Simulation summary

When C substitutional at the Se site of freestanding single-layer GaSe is calculated with rev-vdW-DF2 (remark: such values missed their lab check), the charge-state transition level (+/2+) referenced to the VBM is -0.75 eV, the charge-state transition level (+/2+) under the CBM is 2.62 eV, the vacuum-referenced (+2/+1) charge transition level is -6.77 eV, the charge-state transition level (0/+) referenced to the VBM is -0.20 eV, the charge-state transition level (0/+) under the CBM is 2.07 eV and the vacuum-referenced (+1/0) charge transition level is -6.22 eV.
We ran r2SCAN+rVV10 on the reaction O-H* + (O)2Hf(NEtMe)2* → (O)3Hf(NEtMe)* + HNEtMe (later ligand exchange; following O-H* + Hf(NEtMe)4 → O-Hf(NEtMe)3* + HNEtMe and then O-H* + O-Hf(NEtMe)3* → (O)2Hf(NEtMe)2* + HNEtMe; the grafted Hf is bonded to three O of the surface) on hydroxylated m-HfO$_2$($\bar{1}$11) (2.3 terminal OH nm⁻², 2.3 bridging OH nm⁻²) (1.31 nm² cell) and found that its zero-point energy correction to the activation energy is -0.09 eV and its ZPE(separated products) − ZPE(initial state) is 0.02 eV.
When the reaction I(g) → I(surface) on initially clean RuAl(110) after adsorption of 4.0 I atoms per nm² (1.00 nm² cell) is calculated with rev-vdW-DF2//r2SCAN+rVV10 (remark: r2SCAN+rVV10 missed its lab check; r2SCAN+rVV10's magnetism here may be an artefact), the average reaction energy from zero to this coverage is -3.27 eV.
We ran transition-state theory on rev-vdW-DF2//r2SCAN+rVV10 on MoCl5 adsorbed on a full inhibitor layer of methanesulfonic acid (bound by MeSO3H → CH3SO3* + ½ H2; 5.9 per nm²), less one molecule per cell, on clean (110) surface of molybdenum (1.54 nm² cell) (remark: not checked against measurements; each molecule is taken to wait as the bound ion; the adsorbed precursor is ionized, so this holds only at about one per cell; the reference layer relaxed to a lower form; with estimated vibrations) and found that its Arrhenius activation energy of molecular desorption at 400 °C is 2.28 eV, its log10 of the molecular desorption rate constant in s⁻¹ at 250 °C is -5.1, its log10 of the molecular desorption rate constant in s⁻¹ at 400 °C is -0.2 and its log10 of the molecular desorption rate constant in s⁻¹ at 550 °C is 2.9.
We ran LAK on r2SCAN geometries on an O atom (bonded to 2 In and 2 Zn; 4.00 Å from the defect) at interstitial H (charge -1; as H on metal; nearest metals Zn at 1.6 Å, In at 2.1 Å, In at 2.3 Å, Zn at 2.6 Å and Zn at 3.1 Å) in amorphous In-Zn mixed oxide with a molar In-to-Zn ratio of 1:1 (remark: such values missed their lab check; a learned potential made the glass; usually not the lowest form at this charge; includes a lasting rearrangement of the glass; the sign means little, as η is near 1) and found that its ¹⁷O QCC (C_Q) is 1.26 MHz.
We ran r2SCAN+rVV10 on O3 adsorbed on Ge(100)-(2×1), with one Cl on each dimer atom (coverage 0.78 per nm², intact) (remark: distant slab atoms move, so it may depend on the cell's size; at best metastable, as a reacted form is lower in r2SCAN+rVV10; a bond of the surface opens) and found that its net Bader charge of the adsorbate is -1.38 e and its vacuum-level change caused by the adsorbate is -0.05 eV.
When an O atom (in Cl3MoO; bonded to Mo, and to Ru of the surface) of the adsorbed product of the step MoOCl4 → MoOCl3* + Cl* on pristine ruthenium (0001) substrate (coverage 0.99 per nm²) is calculated with r2SCAN+rVV10 (remark: the product may have lower forms), the O–Mo bond length is 1.78 Å, the r(O_ads–Ru_surf) is 2.06 Å and the vertical distance above the highest heavy atom of the adsorbate-free surface is 2.1 Å.
When vacancy-trapped phosphorus in Cu [Fm$\bar{3}$m] (vacancies in equilibrium, under 1 bar of P2, if no compound forms) is calculated with RPBE on rescaled r2SCAN geometries (remark: not checked against measurements; beyond the dilute limit, so only a formal value), the log10 of the equilibrium concentration of dissolved P in atoms per host atom at 100 °C is 1.2 and the log10 of the equilibrium concentration of dissolved P in atoms per host atom at 400 °C is -1.1.
When a shorted MIM capacitor with a wurtzite AlN(0001) layer and SrIrO$_3$(001) electrodes (IrO$_2$ termination) (8 cation planes thick, cubic perovskite SrIrO3 strained to fit the film, single domain, planes counted from the interface that the polarization points away from) is calculated with r2SCAN+rVV10 (remark: not checked against measurements; an electrode reconstructed; an interface reacted), the out-of-plane polar shift between the cation and anion sublattices at cation layer 1 is 1.23 Å, the out-of-plane polar shift between the cation and anion sublattices at cation layer 2 is 0.58 Å, the out-of-plane polar shift between the cation and anion sublattices at cation layer 3 is 0.58 Å, the out-of-plane polar shift between the cation and anion sublattices at cation layer 4 is 0.58 Å, the out-of-plane polar shift between the cation and anion sublattices at cation layer 5 is 0.58 Å and the out-of-plane polar shift between the cation and anion sublattices at cation layer 6 is 0.58 Å.
When a B atom (in BCl; bonded to Cl, and to 2 O of the surface) of the adsorbed product of the step O-H* + O-BCl2* → (O)2BCl* + HCl (earlier: BCl3 binds at O-H and loses Cl as HCl) on amorphous SiO$_2$ bearing 4.1 OH groups per square nanometer (coverage 0.69 per nm²) is calculated with HSE06 ΔSCF on r2SCAN+rVV10 geometries (remark: not checked against measurements; one small patch, and a learned potential made the glass; the surface is metastable, as it has a lower form; the product may have lower forms), the B 1s BE shift from B with 3 bonded Cl neighbors in BCl$_3$ vapor is -0.87 eV.
When the reaction H* → H(g) (desorption of a radical) at a surface C atom at a step's edge on stepped H-terminated 4H-SiC(0001) surface with bilayer-high steps (2.62 nm² cell) is calculated with r2SCAN+rVV10 (remark: not checked against measurements), the energy change on desorption is 4.42 eV.
We ran harmonic transition-state theory on rev-vdW-DF2 on the reaction MoCp2(NH)* → MoCp2* + NH* on Mo/N-terminated β-Mo2N(001) (remark: this method missed its lab check on barriers; the program warned about an electronic state; the barrier may be far too high, as the path may not begin at the reactant's lowest pose) and found that its base-10 logarithm of the forward reaction rate constant in s⁻¹ at 200 °C is 6.4, its base-10 logarithm of the forward reaction rate constant in s⁻¹ at 300 °C is 7.6 and its base-10 logarithm of the forward reaction rate constant in s⁻¹ at 400 °C is 8.4.
When the gas-phase ion-pair formation e⁻ + Si(NMe2)4 → Si(NMe2)3⁺ + NMe2⁻ + e⁻ is calculated with B2GP-PLYP-D3(BJ)//ωB97X-D3(BJ) (remark: not checked against measurements), the thermochemical reaction threshold ΔE(0 K) is 8.54 eV.
We ran r2SCAN on a Va$_{O}$ center in cassiterite (SnO$_2$) (charge +2, atom: O with 3 Sn at 2.02 to 2.21 Å, 2.5 Å from the defect) and found that its O Bader charge q (ground state) is -1.25 e and its O Bader charge variation ΔQ with respect to the perfect lattice is 0.04 e.
When an O atom (bonded to 1 In, 2 Ga and 1 Zn; to 1 In and 2 Ga without the defect; 2.90 Å from the defect) at interstitial H (charge -1; as H on metal; nearest metals In at 2.1 Å, In at 2.1 Å, Zn at 2.7 Å, Ga at 2.7 Å and In at 2.7 Å) in amorphous InGaZnO$_4$ is calculated with r2SCAN (remark: such values missed their lab check; a learned potential made the glass; usually not the lowest form at this charge; the sign means little, as η is near 1), the ¹⁷O QCC (C_Q) is 3.82 MHz and the EFG asymmetry parameter η is 0.98.
When a C$_{O}$ center in wurtzite ZnO (neutral, 2 unpaired electrons, 1e20 defects/cm³) is calculated with HSE06 (partly with r2SCAN force constants) + T-matrix and Boltzmann transport (remark: the same calculation in r2SCAN missed its lab check; leaves out scattering by the defect's spin or reorientation; the change in the bonds probably reaches beyond the atoms calculated; from a small supercell, whose images affect the defect strongly), the average phonon-defect relaxation rate 1/τ at 1.5 THz, force-constant change only is 21 ns⁻¹, the average phonon-defect relaxation rate 1/τ at 2 THz, force-constant change only is 49 ns⁻¹, the average phonon-defect relaxation rate 1/τ at 3 THz, force-constant change only is 39 ns⁻¹ and the average phonon-defect relaxation rate 1/τ at 4 THz, force-constant change only is 23 ns⁻¹.